Calculated properties

At the DFT (r2SCAN) level, Ca₂AgBi (#225) shows a net magnetic moment μ of 0.0 μB per atom.

At the r2SCAN+rVV10 level, Ba₂Ca₂Bi₂O (#139) shows a calculated E_gap of 0.7 eV.

According to DFT (r2SCAN), NiMn2Cr2O8 (P-1) has a crystallographic density Dx of 5.33 g/cm³, a signed distance to the hull of all other phases (positive above) of 63 meV/atom and a cohesive energy per atom of 5.15 eV atom⁻¹.

According to r2SCAN+U+rVV10, K₃CrI₃Cl₂ (#15) (remark: the magnetic order is undecided) has a net magnetic moment μ of 0.4 μB per atom.